Computed values

## amorphous InZnO_x (In/Zn = 1/2), 84 O atoms, undefected host, quenched structure no. 7
r2SCAN results
remark: such values missed their lab check; a learned potential made the glass
mean size of the quadrupole coupling C_Q of ¹⁷O (over all): 2.47 MHz
mean size of the quadrupole coupling C_Q of ¹⁷O (over the 7 bonded to 3 metals): 4.14 MHz
mean size of the quadrupole coupling C_Q of ¹⁷O (over the 70 bonded to 4 metals): 2.34 MHz
mean size of the quadrupole coupling C_Q of ¹⁷O (over the 7 bonded to 5 metals): 2.10 MHz